1. orthorhombic AgCoV(1 0 0) slab in #44, 7.4 Å thick film: LDA (remark: doubtful) DOS within ~0.2 eV of E_F 1.129 states/eV per atom